Computed values

We ran r2SCAN meta-GGA on a (10-11)-oriented surface of Sc4N3 (scandium nitride) [No. 166] (outermost layer Sc, subsurface N, Sc, Sc, N and N) and found that its outward relaxation of surface Sc atoms relative to the slab center is -0.11 Å.
When a (001)-oriented surface of BaRh2Si2 (barium rhodium silicide) [No. 14] (outermost layer half a layer of Ba, subsurface Rh, Si, Rh, Si, Si, Rh, Si, Rh, 2 Ba and Rh) is calculated with r2SCAN meta-GGA, the workfunction is 2.67 eV.